crystal  system  method  remark  result
aqueous Si-N scission with HF2⁻ as the etching species (Si(CH3)3-NHSiH3 cluster for SiCN)  3 additional explicit H₂O, etchant at 1 mol L⁻¹, associative reaction path  ωB97M-V/SMD//B3LYP-D4  this method missed its lab check; the change with temperature is unreliable; ωB97M-V's Si-N barriers are far below those from measured etch rates  free energy of activation ΔG_act (80 °C, max. rise from reactants or any prior minimum) 86.2 kJ mol⁻¹; log10 of the per-bond transition state theory rate in s⁻¹ at 80 °C in 1 M etchant 0.1
the aqueous oxidation of the Ge-Si bond of GeH2(SiH3)-SiH3 (a cluster model of SiGe) by HO2⁻  no further explicit waters, etchant at 1 mol/L, multistep oxidation  ωB97M-V/SMD//B3LYP-D4  this method missed its lab check; the change with temperature is unreliable; with so few waters the separated reactants lie too high, so the etchant seems too reactive; ωB97M-V's barriers for Ge and SiGe are far above those from measured etch rates  free energy of activation ΔG_act (80 °C, max. rise from reactants or any prior minimum, even off-path) 35.6 kJ mol⁻¹; log10 of the per-bond transition state theory rate in s⁻¹ at 80 °C in 1 M etchant 7.6
silicon nitride wet-etch step in which aqueous HF with H3PO4 breaks the Si-N bond of the model cluster SiF3-N(SiH3)2  associative mechanism, 3 additional explicit waters, preformed etchant complex at 1 mol/L  ωB97M-V/SMD//B3LYP-D4  this method missed its lab check; the change with temperature is unreliable; ωB97M-V's Si-N barriers are far below those from measured etch rates  free energy of activation ΔG_act (80 °C, max. rise from reactants or any prior minimum, even off-path) 47.2 kJ mol⁻¹; decadic logarithm of the Eyring–Polanyi rate per bond in s⁻¹ at 80 °C with the pre-formed etchant complex at 1 mol dm⁻³ 5.9; free energy of activation ΔG_act (160 °C, max. rise from reactants or any prior minimum, even off-path) 59.2 kJ mol⁻¹; decadic logarithm of the Eyring–Polanyi rate per bond in s⁻¹ at 160 °C with the pre-formed etchant complex at 1 mol dm⁻³ 5.8
hydrolysis of the Si-Si bond in SiF3-Si(SiH3)3 (a cluster model of silicon) in aqueous solution  +3 explicit H2O, pure H2O, associative  ωB97M-V/SMD//B3LYP-D4  this method missed its lab check; the change with temperature is unreliable  free energy of activation ΔG_act (80 °C, max. rise from reactants or any prior minimum) 78.9 kJ mol⁻¹; log10 of the pseudo-first-order Eyring rate constant per bond in s⁻¹ at 80 °C in pure water 1.2; free energy of activation ΔG_act (160 °C, max. rise from reactants or any prior minimum) 93.3 kJ mol⁻¹; log10 of the pseudo-first-order Eyring rate constant per bond in s⁻¹ at 160 °C in pure water 1.7
oxidation of the Ge–Si bond in SiGe (modeled by the cluster Ge(SiH3)(OH)2-SiH3) by H2O2 combined with NH3 in aqueous solution  3 additional explicit water molecules, 1 M preassociated etchant, stepwise oxidation  ωB97M-V/SMD//B3LYP-D4  this method missed its lab check; the change with temperature is unreliable; ωB97M-V's barriers for Ge and SiGe are far above those from measured etch rates  free energy of activation ΔG_act (80 °C, max. rise from reactants or any prior minimum) 76.3 kJ mol⁻¹; decadic logarithm of the Eyring–Polanyi rate per bond in s⁻¹ at 80 °C with the pre-formed etchant complex at 1 mol dm⁻³ 1.6
the aqueous cleavage of the Ga-As bond of Ga(OH)2(H2O)-AsH2 (a cluster model of GaAs) by OH⁻  1 further explicit water, etchant at 1 mol/L, hydrolysis  ωB97M-V/SMD//B3LYP-D4  this method missed its lab check; the change with temperature is unreliable; the metal has fewer neighbors than in many solids, so may react far more easily than its film; the metal may hold too few waters; with so few waters the separated reactants lie too high, so the etchant seems too reactive; ωB97M-V's barriers on metals are below measured ones  free energy of activation ΔG_act (80 °C, max. rise from reactants or any prior minimum) 89.9 kJ mol⁻¹; log10 of the per-bond transition state theory rate in s⁻¹ at 80 °C in 1 M etchant -0.4
aqueous Ga-N scission with OH⁻ as the etching species (GaCl2(H2O)-NH2 cluster for GaN)  hydrolytic pathway, 1 M etchant, 3 added explicit waters  ωB97M-V/SMD//B3LYP-D4  this method missed its lab check; the change with temperature is unreliable; the metal has fewer neighbors than in many solids, so may react far more easily than its film; the metal may hold too few waters; ωB97M-V's barriers on metals are below measured ones  free energy of activation ΔG_act (80 °C, max. rise from reactants or any prior minimum) 26.0 kJ mol⁻¹; log10 of the per-bond transition state theory rate in s⁻¹ at 80 °C in 1 M etchant 9.0
aqueous-phase reaction of OH⁻ with Si(OH)3-SiH2OH (Si cluster model) that breaks the Si-Si bond  3 additional explicit H₂O, etchant at 1 mol L⁻¹, associative reaction path  ωB97M-V/SMD//B3LYP-D4  this method missed its lab check; the change with temperature is unreliable  free energy of activation ΔG_act (80 °C, max. rise from reactants or any prior minimum) 46.1 kJ mol⁻¹; log10 of the per-bond transition state theory rate in s⁻¹ at 80 °C in 1 M etchant 6.0
Si-Si oxidation by H2O2(aq) at SiH2-Si (edge of H-passivated Si10 cage, Si(100) cluster model)  reactants plus 3 explicit H2O, etchant conc. 1 M, multistep oxidative route  ωB97M-V/SMD//B3LYP-D4  this method missed its lab check; the change with temperature is unreliable; a lower path may exist  free energy of activation ΔG_act (80 °C, max. rise from reactants or any prior minimum) 139.7 kJ mol⁻¹; log10 of the per-bond transition state theory rate in s⁻¹ at 80 °C in 1 M etchant -7.8
the aqueous cleavage of the Si-N bond of Si(OH)3-NHBH2 (a cluster model of SiBN) by F⁻  3 further explicit waters, etchant at 1 mol/L, associative path  ωB97M-V/SMD//B3LYP-D4  this method missed its lab check; the change with temperature is unreliable; ωB97M-V's Si-N barriers are far below those from measured etch rates  free energy of activation ΔG_act (80 °C, max. rise from reactants or any prior minimum) 106.9 kJ mol⁻¹; log10 of the per-bond transition state theory rate in s⁻¹ at 80 °C in 1 M etchant -2.9
aqueous cleavage of the Si-O bond of Si(OH)-O at a bridgehead of the cage Si(OSiH2O)3SiH (a cluster model of SiO2) by HF  3 additional explicit H₂O, etchant at 1 mol L⁻¹, associative reaction path  ωB97M-V/SMD//B3LYP-D4  this method missed its lab check; the change with temperature is unreliable  free energy of activation ΔG_act (80 °C, max. rise from reactants or any prior minimum) 68.2 kJ mol⁻¹; log10 of the per-bond transition state theory rate in s⁻¹ at 80 °C in 1 M etchant 2.8
NH3-induced splitting of SiF3-OSi(OH)3 (SiO2 model cluster) at its Si–O bond under aqueous conditions  3 additional explicit H₂O, etchant at 1 mol L⁻¹, associative reaction path  ωB97M-V/SMD//B3LYP-D4  this method missed its lab check; the change with temperature is unreliable  free energy of activation ΔG_act (80 °C, max. rise from reactants or any prior minimum, even off-path) 71.6 kJ mol⁻¹; log10 of the per-bond transition state theory rate in s⁻¹ at 80 °C in 1 M etchant 2.3
aqueous oxidation of the Si-H bond of Si(SiH3)2F-H (a cluster model of silicon) by H2O2 with HF  3 additional explicit water molecules, 1 M preassociated etchant, single-step oxidation  ωB97M-V/SMD//B3LYP-D4  this method missed its lab check; the change with temperature is unreliable  free energy of activation ΔG_act (80 °C, max. rise from reactants or any prior minimum) 112.6 kJ mol⁻¹; decadic logarithm of the Eyring–Polanyi rate per bond in s⁻¹ at 80 °C with the pre-formed etchant complex at 1 mol dm⁻³ -3.8
aqueous cleavage of the Si-H bond of Si(SiH3)(CH3)(OH)-H (a cluster model of silicon with carbon) by OH⁻  3 additional explicit H₂O, etchant at 1 mol L⁻¹, associative reaction path  ωB97M-V/SMD//B3LYP-D4  this method missed its lab check; the change with temperature is unreliable  free energy of activation ΔG_act (80 °C, max. rise from reactants or any prior minimum) 57.7 kJ mol⁻¹; log10 of the per-bond transition state theory rate in s⁻¹ at 80 °C in 1 M etchant 4.3
NH3-assisted hydrolysis of the Si–Ge bond in the SiGe cluster model Si(GeH3)(OH)2-GeH3 in aqueous solution  3 additional explicit H₂O, etchant at 1 mol L⁻¹, associative reaction path  ωB97M-V/SMD//B3LYP-D4  this method missed its lab check; the change with temperature is unreliable; ωB97M-V's barriers for Ge and SiGe are far above those from measured etch rates  free energy of activation ΔG_act (80 °C, max. rise from reactants or any prior minimum) 67.9 kJ mol⁻¹; log10 of the per-bond transition state theory rate in s⁻¹ at 80 °C in 1 M etchant 2.8
Si–O scission (cluster: Si(OSiH3)2(CH3)-OSiH3, model for: low-k SiCOH, etchant: aq. H3PO4 with H3O⁺)  3 additional explicit water molecules, 1 M preassociated etchant, direct pathway without adduct formation  ωB97M-V/SMD//B3LYP-D4  this method missed its lab check; the change with temperature is unreliable  free energy of activation ΔG_act (80 °C, max. rise from reactants or any prior minimum) 81.8 kJ mol⁻¹; decadic logarithm of the Eyring–Polanyi rate per bond in s⁻¹ at 80 °C with the pre-formed etchant complex at 1 mol dm⁻³ 0.8; free energy of activation ΔG_act (160 °C, max. rise from reactants or any prior minimum) 97.5 kJ mol⁻¹; decadic logarithm of the Eyring–Polanyi rate per bond in s⁻¹ at 160 °C with the pre-formed etchant complex at 1 mol dm⁻³ 1.2
the aqueous cleavage of the Si-O bond of Si(CH3)2(OH)-OSi(OH)3 (a cluster model of a low-k organosilicate) by acid hydrolysis with H3O⁺  3 further explicit waters, etchant at 1 mol/L, associative path  ωB97M-V/SMD//B3LYP-D4  this method missed its lab check; the change with temperature is unreliable; probably too high, as the hydronium must stay beside the bond  free energy of activation ΔG_act (80 °C, max. rise from reactants or any prior minimum) 106.5 kJ mol⁻¹; log10 of the per-bond transition state theory rate in s⁻¹ at 80 °C in 1 M etchant -2.9; free energy of activation ΔG_act (160 °C, max. rise from reactants or any prior minimum) 122.8 kJ mol⁻¹; log10 of the per-bond transition state theory rate in s⁻¹ at 160 °C in 1 M etchant -1.9
Ge-Si hydrolysis step in acidic wet etching of SiGe (modeled by the Ge(SiH3)(OH)2-SiH3 cluster) with aqueous H3O⁺  microsolvated by 3 additional H2O, c(etchant) = 1 mol/L, direct path without an adduct  ωB97M-V/SMD//B3LYP-D4  this method missed its lab check; the change with temperature is unreliable; probably too high, as the hydronium must stay beside the bond; ωB97M-V's barriers for Ge and SiGe are far above those from measured etch rates  free energy of activation ΔG_act (80 °C, max. rise from reactants or any prior minimum) 205.7 kJ mol⁻¹; log10 of the per-bond transition state theory rate in s⁻¹ at 80 °C in 1 M etchant -17.6; free energy of activation ΔG_act (160 °C, max. rise from reactants or any prior minimum) 223.2 kJ mol⁻¹; log10 of the per-bond transition state theory rate in s⁻¹ at 160 °C in 1 M etchant -14.0
the aqueous oxidation of the Si-H bond of Si(OH)2F-H by peracetic acid  3 further explicit waters, etchant at 1 mol/L, multistep oxidation  ωB97M-V/SMD//B3LYP-D4  this method missed its lab check; the change with temperature is unreliable; probably too high, as this functional overestimates saddles with a long O-O bond  free energy of activation ΔG_act (80 °C, max. rise from reactants or any prior minimum) 106.1 kJ mol⁻¹; log10 of the per-bond transition state theory rate in s⁻¹ at 80 °C in 1 M etchant -2.8
aqueous Si-Si bond oxidation by H2O2 with added HF in the Si(SiH3)F2-SiH3 cluster used to model silicon  3 additional explicit water molecules, 1 M preassociated etchant, stepwise oxidation  ωB97M-V/SMD//B3LYP-D4  this method missed its lab check; the change with temperature is unreliable  free energy of activation ΔG_act (80 °C, max. rise from reactants or any prior minimum) 79.7 kJ mol⁻¹; decadic logarithm of the Eyring–Polanyi rate per bond in s⁻¹ at 80 °C with the pre-formed etchant complex at 1 mol dm⁻³ 1.1
silicon nitride wet-etch step in which water, aided by H3PO4, cleaves the Si-N bond of the model cluster SiF3-NHSiH3 in aqueous solution  3 additional explicit H₂O, etchant at 1 mol L⁻¹, associative reaction path  ωB97M-V/SMD//B3LYP-D4  this method missed its lab check; the change with temperature is unreliable; ωB97M-V's Si-N barriers are far below those from measured etch rates  free energy of activation ΔG_act (80 °C, max. rise from reactants or any prior minimum) 51.4 kJ mol⁻¹; log10 of the per-bond transition state theory rate in s⁻¹ at 80 °C in 1 M etchant 5.3; free energy of activation ΔG_act (160 °C, max. rise from reactants or any prior minimum) 69.6 kJ mol⁻¹; log10 of the per-bond transition state theory rate in s⁻¹ at 160 °C in 1 M etchant 4.6
aqueous oxidation of the Si-H bond of SiH(SiH3)2-H (a cluster model of silicon) by H2O2 with HF  3 additional explicit water molecules, 1 M preassociated etchant, single-step oxidation  ωB97M-V/SMD//B3LYP-D4  this method missed its lab check; the change with temperature is unreliable; B3LYP-D4 and ωB97M-V disagree, so the saddle may be misplaced; probably too high, as this functional overestimates saddles with a long O-O bond  free energy of activation ΔG_act (80 °C, max. rise from reactants or any prior minimum) 174.5 kJ mol⁻¹; decadic logarithm of the Eyring–Polanyi rate per bond in s⁻¹ at 80 °C with the pre-formed etchant complex at 1 mol dm⁻³ -13.0
the aqueous cleavage of the Si-O bond of Si(OSiH3)2(OH)-OH (a cluster model of SiO2) by HF2⁻  3 further explicit waters, etchant at 1 mol/L, associative path  ωB97M-V/SMD//B3LYP-D4  this method missed its lab check; the change with temperature is unreliable  free energy of activation ΔG_act (80 °C, max. rise from reactants or any prior minimum) 61.1 kJ mol⁻¹; log10 of the per-bond transition state theory rate in s⁻¹ at 80 °C in 1 M etchant 3.8
Si-N cleavage reaction in silicon nitride wet etching by aqueous HF2⁻ (model cluster Si(NH2)2F-NHSiH3)  4 additional explicit H₂O, etchant at 1 mol L⁻¹, associative reaction path  ωB97M-V/SMD//B3LYP-D4  this method missed its lab check; the change with temperature is unreliable; probably overstates the barrier, as another protonated group would leave first; another path, with a much lower barrier, may be taken instead; ωB97M-V's Si-N barriers are far below those from measured etch rates  free energy of activation ΔG_act (80 °C, max. rise from reactants or any prior minimum) 47.3 kJ mol⁻¹; log10 of the per-bond transition state theory rate in s⁻¹ at 80 °C in 1 M etchant 5.9